First-principles data

Crystal	Case	Theory	Remark	Cl 2p3/2 XPS chemical shift with respect to the Cl atom of gas-phase NbCl5 that is bound to Nb and lies 2.32 Å from its non-hydrogen neighbour [eV]
amorphous SiO2 with 4.1 OH per nm²	Cl atom (bonded to Nb; Cl-Nb 2.33 Å; one of 4 alike) of intact adsorbed NbCl5, coverage 0.69 per nm²	PBEsol ΔSCF on r2SCAN+rVV10 geometries	not checked against measurements; one small patch, and a learned potential made the glass; the surface is metastable, as it has a lower form	-1.00